Compound  Symmetry  Case  Functional  M_tot(host cell + one Cd atom) − M_tot(host cell) [Bohr magnetons]
Ga5CuO8  F-43m, no. 216  Cd in an interstitial position  DFT (r2SCAN)  0.00